Computed values

DFT-PBEsol predicts that the band of the bend of OH bonded to three La (mixed with the antisymmetric La-O stretch of O bonded to Hf and three La; skeletal bend at La bonded to eight O; the 4th highest in wavenumber of 4 such; one mode per cell) at the reacting site before the step O-H* + O-HfCl3* → (O)2HfCl2* + HCl (earlier: HfCl4 binds at O-H and loses Cl as HCl) on hydroxylated hexagonal La2O3(0001) surface with 10.0 OH/nm² (1.2 nm² cell) (remark: not checked against measurements; one of several forms of this termination; less sure, as it couples to atoms that were held) has an absolute IR intensity A per cell (E-field perpendicular to the surface) of 0.9 km/mol.
DFT-PBEsol predicts that the band of the bend of SiH bonded to three Ge (2 modes per cell) at the reacting site after the step Si-H* + Hf(NMe2)4 → Si-Hf(NMe2)3* + HNMe2 on Si0.5Ge0.5(100)-(2×1) with the single dangling bond of every dimer atom passivated by H (1.2 nm² cell) (remark: not checked against measurements; one random arrangement of the alloy; the product may have lower forms) has an absolute IR intensity A per cell (E-field perpendicular to the surface) of 0.3 km/mol.
DFT-PBEsol gives the band of the O-H stretch of OH bonded to two Ga (one mode per cell) at the reacting site after the step O-GaMe2* + H2O → O-GaMe(OH)* + CH4 (earlier: GaMe3 binds at O-H and loses Me as CH4) on amorphous InGaZnO4 with 6.9 OH per nm² (1.2 nm² cell) (remark: not checked against measurements; one small patch, and a learned potential made the glass; the product may have lower forms; rough, from few k-points) an in-plane IR intensity per cell (x + y) of 22 km/mol.
r2SCAN+rVV10 predicts that the band of the O-H stretch of weakly hydrogen-bonded OH bonded to Si (the lower in wavenumber of 2 such; one mode per cell) at the reacting site after the step Mg-O-H* + HfCl4 → Mg-O-HfCl3* + HCl (earlier: MgCp2 binds at O-H and loses Cp as CpH, then H2O replaces the grafted group's Cp with OH, releasing CpH) on α-cristobalite SiO2(101) surface with 4.9 single silanol groups per nm² (1.6 nm² cell) (remark: not checked against measurements; the product may have lower forms) has an absolute IR intensity A per cell (E-field perpendicular to the surface) of 200 km/mol.
DFT-PBEsol predicts that the band of the symmetric C-H stretch of CH3 bonded to C (2 modes per cell) at the reacting site after the step Ru(dmbd)(CO)3 → Ru(dmbd)(CO)2* + CO (dmbd = 2,3-dimethylbutadiene) on β-Si3N4(0001) with 6.0 NH2 and 6.0 NH per nm² (1.5 nm² cell) (remark: not checked against measurements; the product may have lower forms) has an absolute IR intensity A per cell (E-field perpendicular to the surface) of 9.6 km/mol.
DFT-PBEsol gives the band of the rock of CH3 bonded to N (mixed with the rock of CH3 bonded to C; the lower in wavenumber of 2 such; 6 modes per cell) at the reacting site after the step N-H* + Hf(NEtMe)4 → N-Hf(NEtMe)3* + HNEtMe on Si(100)-2×1 saturated with one NH2 and one H per dimer (NH2 groups aligned on one side of the row) (1.2 nm² cell) (remark: not checked against measurements; the product may have lower forms; rough, from few k-points) an in-plane IR intensity per cell (x + y) of 8.2 km/mol.
rev-vdW-DF2 predicts that the band of the N-H stretch of NH bonded to two Mo and N (one mode per cell) at the reacting site after the step N2H4 → NHNH2* + H* (N2H4 dissociates at a bond to H) on Mo(110), with half a layer of O in threefold hollows (2×1) (1.1 nm² cell) (remark: not checked against measurements; the product may have lower forms) has an absolute IR intensity A per cell (E-field perpendicular to the surface) of 1.4 km/mol.
DFT-PBEsol predicts that the band of the bend of OH bonded to two Hf (the lower in wavenumber of 2 such; 2 modes per cell) at the reacting site before the step O-H* + ZrCl4 → O-ZrCl3* + HCl on hydroxylated monoclinic HfO2(-111), with 2.3 terminal OH and 2.3 bridging OH per nm² (1.3 nm² cell) (remark: not checked against measurements) has an absolute IR intensity A per cell (E-field perpendicular to the surface) of 43 km/mol.